DFT results

According to r2SCAN meta-GGA, Ti3CuAu2 (001) (Pmma, no. 51) has a surface energy of 1.65 J/m^2.
According to r2SCAN meta-GGA, NiPt (P4/mmm) has an elastic shear modulus of 92 GPa and an E of 243 GPa.
According to r2SCAN meta-GGA, nickel monoarsenide (NiAs) (Cmcm, no. 63) has a net magnetic moment μ of 0.00 μ_B/atom.
According to r2SCAN meta-GGA, Si2HCl (P3m1, no. 156) has a bulk elastic modulus of 19 GPa.
According to r2SCAN meta-GGA, Re2MnOsIr4 (Pmma, no. 51) has a formation energy from the elements of -0.25 eV/atom.
At the HSE06, as a correction to r²SCAN+rVV10 level, WMoO6 (010) (Pmn21, no. 31) shows an IP_HSE06 of 9.21 eV and a HSE06 electron affinity of 6.61 eV.
At the r²SCAN+rVV10 level, NaSc2Zr2C3Cl2 (R-3m) shows a mass density of 4.39 g cm⁻³, a signed distance to the hull of all other phases (positive above) of 9 meV per atom, an E_coh per atom of 6.14 eV/atom and a DOS at the Fermi level of 0.11 per eV per atom.
According to r2SCAN meta-GGA, Li12Mg3Hf2Zr7N18 (C2/m, no. 12) has a bulk elastic modulus of 155 GPa.
At the HSE06 hybrid DFT level, PbZnO2 (P3121) shows a calculated band gap of 2.91 eV.
At the r2SCAN meta-GGA level, Y2RuRh (331) (Fm-3m, no. 225) shows a surface energy of 1.71 J/m^2.
At the r2SCAN meta-GGA level, Ba3InO (Pm-3m, no. 221) shows an elastic shear modulus of 17 GPa and an E of 43 GPa.
According to r2SCAN meta-GGA, LiRhZnGe (110) (F-43m, no. 216) (remark: on (110), nearest to Rh) has an Ea(H2(g) dissociative adsorption, r2SCAN) of 0.18 eV.